Calculated properties

Formula & Symmetry & Method & Elastic stiffness coefficient c44 [GPa] & ν (Hill average) \\
\hline
In3Sc3YN7 & #160 & PET-OMat-S (machine-learned potential) & 86.19 & 0.254 \\